In experiments on ThSn3 (Pm-3m), the band gap is 0 eV (L1_2, a metal, no gap).
Task: estimate the PBE result for AuCu3-type ThSn3.
Answer: calculated energy gap 0.00 eV

Q: What does PBEsol give for TiN: the TiN(001) surface with 1 Cl and 2 H added, and 1 N removed, structure b31aa1?
A: The energy relative to the starting structure is -2.94 eV.

Task: estimate the PBE result for HO–Si(O)–O–Si–CCH dimers at +0.5% strain.
Answer: combined strain and steric hindrance energy 0.48 eV per dimer

Q: What does r²SCAN give for PdPt4SnP [P4/mmm]?
A: The formation enthalpy is -0.46 eV atom⁻¹.